Computed values

formula, case, functional, remark, C_Q(¹⁷O) [MHz]
a-In-Zn-O (cation ratio In:Zn = 1:2), "O atom (bonded to 1 In and 3 Zn; 3.17 Å from the defect) at interstitial H (charge -1; as a hydroxyl; nearest metals Zn at 2.2 Å, Zn at 2.5 Å, Zn at 2.6 Å, In at 2.8 Å and In at 2.9 Å)", LAK on r²SCAN geometries, "such values missed their lab check; a learned potential made the glass; it may ionize in a larger cell; metals trap two of the electrons, and in HSE06 such forms are almost never as stable as charge +1", 3.45